DFT results

rev-vdW-DF2 predicts that Ag3Pt2Sc3(10-10) (No. 189) (12.5 Å film) (remark: doubtful: it includes the strain energy of another functional's geometry) has a surface energy σ of 1.9 J/m2.
HSE predicts that the neutral platinum vacancy (site 1 of 4) in AlNb2Pt9 (No. 123) (24-atom cell, from the pure elements) (remark: doubtful: it includes the strain energy of another functional's geometry) has an E_form of 1.7 eV.
HSE12 gives Ta2Co (I4/mcm) a density of states within about 0.4 eV of the Fermi energy of 0.582 states/eV per atom.
r²SCAN gives GaLa2Rh2 (No. 64) an average volume per atom of 22 Å³/atom.
v2-sregTM predicts that neptunium dodecaboride (NpB12) (No. 225) has a density of states within about 0.4 eV of the Fermi energy of 0.408 states/eV per atom, a DOS spin polarization near EF of 66.55 % and a largest atomic spin magnetic moment of 3.199 μ_B.
r²SCAN gives the neutral tellurium vacancy (next to 1 Cd and 5 Sn) in CdSn4Te5 (No. 139) (50-atom cell) an average displacement of first-nearest-neighbor atoms away from the defect site of -0.097 angstrom and a maximum host-atom displacement of 0.614 angstrom.
GGA-PBEsol predicts that the (11-20) surface of Rh3Sn4 (R-3m) (10.2 Å film) has a surface energy σ of 1.3 J/m2.
DFT-LDA gives InTa3 (No. 123) a density of states within about 0.4 eV of the Fermi energy of 0.596 states/eV per atom.